- Cu2AgAu (P2/m), on the lattice of Pd2AgAu: hybrid DFT (HSE06) DOS within ~0.2 eV of EF 0.241 states/eV per atom, Fermi velocity averaged over the Fermi surface 11.87 10⁵ m/s
- PtHfSi (F-43m), P = 2.5 GPa: DFT (r2SCAN) calculated energy gap 1.50 eV
- FeMnNb4Ta4 (Cmmm): MACE-MPA-0 (machine-learned potential) V/N 16.8 Å3/atom
- AgIrCaBaN (Imma): rev-vdW-DF2 DOS within ~0.4 eV of EF 0.390 states/eV per atom